TiPtAg2 (P2_1/m, No. 11); DFT (LDA); DOS within ~0.2 eV of E_F: 0.551 states/eV per atom
Ba2FeZnN (P4/mmm, No. 123); DFT-PBEsol (remark: not the ground state; doubtful); DOS within ~0.2 eV of E_F: 0.783 states/eV per atom; polycrystalline shear modulus in the Voigt-Reuss-Hill approximation: 29.96 GPa; isotropic Young's modulus in the Voigt–Reuss–Hill (VRH) scheme: 77.21 GPa; C11: 108.4 GPa; C12: 16.03 GPa; C13: 22.24 GPa